gaseous ZrF4(AsH3)⁺, doublet, in loosely held pieces, cation of: (arsine)tetrafluorozirconium by ωB97X-D3(BJ) → Hirshfeld atomic charge of Zr 1.12 e, Hirshfeld partial charge on each fluorine atom -0.23 e, net Hirshfeld spin population at the Zr site 0.01, lowest integrated spin density on a single F atom (Hirshfeld partitioning) 0.00, highest F Hirshfeld spin population 0.07
gaseous Zr(NEtMe)3⁻, singlet, anion of: tris(ethylmethylamido)zirconium by ωB97X-D3(BJ) (remark: more diffuse functions might bind the anion more) → Hirshfeld atomic charge of Zr 0.16 e, least positive Hirshfeld charge on one ethylmethylamido ligand -0.40 e, most positive Hirshfeld charge on one ethylmethylamido ligand -0.38 e
gaseous ZrCl(NH2)2⁺, singlet, cation of: diamidochlorozirconium by ωB97X-D3(BJ) → Hirshfeld atomic charge of Zr 1.11 e, Hirshfeld atomic charge of Cl -0.10 e, charge on each amido ligand (Hirshfeld) -0.01 e
gaseous Zr(OiPr)2⁻, doublet, anion of: diisopropoxozirconium by ωB97X-D3(BJ) → Hirshfeld atomic charge of Zr -0.17 e, Hirshfeld charge on each isopropoxo ligand -0.42 e, net Hirshfeld spin population at the Zr site 1.00, Hirshfeld spin population on each isopropoxo ligand 0.00
gaseous ZrF4(AsH3), name: (arsine)tetrafluorozirconium by ωB97X-D3(BJ) → Hirshfeld atomic charge of Zr 0.87 e, Hirshfeld partial charge on each fluorine atom -0.28 e, Hirshfeld charge on the arsine ligand 0.25 e
gaseous ZrCl3(OMe)⁻, doublet, anion of: trichloro(methoxo)zirconium by ωB97X-D3(BJ) → Hirshfeld atomic charge of Zr 0.40 e, Hirshfeld partial charge on each chlorine atom -0.37 e, sum of Hirshfeld atomic charges over the OCH3 ligand -0.29 e, net Hirshfeld spin population at the Zr site 0.84, spin population (Hirshfeld) of each chlorine atom 0.04, Hirshfeld spin population on the methoxo ligand 0.04
gaseous Zr(NH2)(NMe2), name: amido(dimethylamido)zirconium by ωB97X-D3(BJ) (remark: a ground state's spin is unsure) → Hirshfeld atomic charge of Zr 0.31 e, Hirshfeld charge of the amido ligand -0.19 e, Hirshfeld partial charge of the N(CH3)2 ligand -0.12 e
gaseous Zr(MeCp)2Me⁺, singlet, cation of: methylbis(methylcyclopentadienyl)zirconium by ωB97X-D3(BJ) → Hirshfeld atomic charge of Zr 0.68 e, Hirshfeld charge on each methylcyclopentadienyl ligand 0.24 e, methyl ligand Hirshfeld charge q(Me) -0.15 e
gaseous ZrF4(CO)⁻, doublet, anion of: carbonyltetrafluorozirconium by ωB97X-D3(BJ) → Hirshfeld atomic charge of Zr 0.66 e, Hirshfeld partial charge on each fluorine atom -0.34 e, carbonyl ligand Hirshfeld charge q(CO) -0.32 e, net Hirshfeld spin population at the Zr site 0.28, spin population (Hirshfeld) of each fluorine atom 0.01, unpaired spin population on the carbon monoxide ligand from Hirshfeld analysis 0.67
gaseous ZrCl, name: zirconium monochloride by ωB97X-D3(BJ) (remark: a ground state's spin is unsure) → Hirshfeld atomic charge of Zr 0.27 e, Hirshfeld atomic charge of Cl -0.27 e, net Hirshfeld spin population at the Zr site 2.94, net Hirshfeld spin population at the Cl site 0.06
gaseous Zr(OiPr)⁻, triplet, anion of: isopropoxozirconium by ωB97X-D3(BJ) → Hirshfeld atomic charge of Zr -0.62 e, Hirshfeld charge on the isopropoxide ligand -0.38 e, net Hirshfeld spin population at the Zr site 1.96, OiPr spin population (Hirshfeld) 0.04
gaseous Zr(allyl)Cl3⁻, doublet, anion of: (allyl)trichlorozirconium by ωB97X-D3(BJ) → Hirshfeld atomic charge of Zr 0.42 e, net Hirshfeld charge on the allyl ligand -0.39 e, minimum Hirshfeld charge on a single Cl atom -0.36 e, maximum Hirshfeld atomic charge q_max(Cl) -0.32 e, net Hirshfeld spin population at the Zr site 0.54, Hirshfeld spin population on the allyl ligand 0.35
gaseous Zr(OMe)2, name: dimethoxozirconium by ωB97X-D3(BJ) (remark: a ground state's spin is unsure) → Hirshfeld atomic charge of Zr 0.41 e, charge on each OCH3 ligand (Hirshfeld) -0.20 e
gaseous Zr(NCO)(OMe)3⁻, doublet, anion of: (isocyanato)trimethoxozirconium by ωB97X-D3(BJ) → Hirshfeld atomic charge of Zr 0.57 e, Hirshfeld charge on the isocyanato ligand -0.54 e, algebraically smallest sum of Hirshfeld atomic charges over one CH₃O ligand -0.35 e, highest net Hirshfeld charge of any OCH3 ligand -0.34 e, net Hirshfeld spin population at the Zr site 0.86, Hirshfeld spin population on the isocyanato ligand 0.04
gaseous ZrCl2Br2⁻, doublet, anion of: dibromodichlorozirconium by ωB97X-D3(BJ) → Hirshfeld atomic charge of Zr 0.31 e, Hirshfeld partial charge on each chlorine atom -0.33 e, Hirshfeld partial charge on each bromine atom -0.33 e, net Hirshfeld spin population at the Zr site 0.83, spin population (Hirshfeld) of each chlorine atom 0.04, spin population (Hirshfeld) of each bromine atom 0.05
gaseous Zr(NH2)4⁺, doublet, cation of: tetraamidozirconium by ωB97X-D3(BJ) → Hirshfeld atomic charge of Zr 0.90 e, lowest net charge (Hirshfeld) on an individual amido ligand -0.08 e, highest charge on a coordinated NH₂ group from Hirshfeld population analysis 0.32 e, net Hirshfeld spin population at the Zr site -0.01, lowest integrated Hirshfeld spin density on an amido (NH2) ligand 0.01, highest sum of Hirshfeld atomic spin populations over one amido ligand 0.89
gaseous ZrCl3(OPh)⁻, doublet, anion of: trichloro(phenoxo)zirconium by ωB97X-D3(BJ) → Hirshfeld atomic charge of Zr 0.43 e, Hirshfeld partial charge on each chlorine atom -0.34 e, Hirshfeld charge on the phenoxo ligand -0.40 e, net Hirshfeld spin population at the Zr site 0.84, spin population (Hirshfeld) of each chlorine atom 0.04, Hirshfeld spin population on the phenoxo ligand 0.04
gaseous ZrF2Cl⁺, singlet, cation of: chlorodifluorozirconium by ωB97X-D3(BJ) → Hirshfeld atomic charge of Zr 1.36 e, Hirshfeld partial charge on each fluorine atom -0.17 e, Hirshfeld atomic charge of Cl -0.01 e
gaseous ZrCl3(NMe2)⁺, doublet, cation of: trichloro(dimethylamido)zirconium by ωB97X-D3(BJ) (remark: a structure keeps a stray imaginary mode) → Hirshfeld atomic charge of Zr 0.75 e, Hirshfeld partial charge on each chlorine atom -0.09 e, Hirshfeld partial charge of the N(CH3)2 ligand 0.51 e, net Hirshfeld spin population at the Zr site 0.03, spin population (Hirshfeld) of each chlorine atom 0.02, Hirshfeld spin pop. on NMe2 0.94
gaseous ZrCl4(SMe2), name: tetrachloro(dimethyl sulfide)zirconium by ωB97X-D3(BJ) → Hirshfeld atomic charge of Zr 0.53 e, Hirshfeld partial charge on each chlorine atom -0.20 e, Hirshfeld charge on the dimethyl sulfide ligand 0.24 e
gaseous Zr(MeCp)2Me(OMe), name: methoxo(methyl)bis(methylcyclopentadienyl)zirconium by ωB97X-D3(BJ) → Hirshfeld atomic charge of Zr 0.53 e, least positive Hirshfeld charge on one methylcyclopentadienyl ligand -0.04 e, most positive Hirshfeld charge on one methylcyclopentadienyl ligand -0.02 e, methyl ligand Hirshfeld charge q(Me) -0.24 e, sum of Hirshfeld atomic charges over the OCH3 ligand -0.22 e
gaseous ZrMeF, name: fluoro(methyl)zirconium by ωB97X-D3(BJ) (remark: a ground state's spin is unsure) → Hirshfeld atomic charge of Zr 0.52 e, methyl ligand Hirshfeld charge q(Me) -0.23 e, Hirshfeld atomic charge of F -0.29 e, net Hirshfeld spin population at the Zr site 1.93, sum of Hirshfeld atomic spin populations over the methyl ligand 0.05, net Hirshfeld spin population at the F site 0.02
gaseous ZrMe2⁺, doublet, cation of: dimethylzirconium by ωB97X-D3(BJ) → Hirshfeld atomic charge of Zr 1.08 e, q_Hirshfeld per Me ligand -0.04 e, net Hirshfeld spin population at the Zr site 0.95, Hirshfeld spin population of each methyl group bound to the central atom 0.02
gaseous ZrCpF2⁺, singlet, cation of: (cyclopentadienyl)difluorozirconium by ωB97X-D3(BJ) → Hirshfeld atomic charge of Zr 1.10 e, Hirshfeld charge of the cyclopentadienyl ligand 0.35 e, Hirshfeld partial charge on each fluorine atom -0.22 e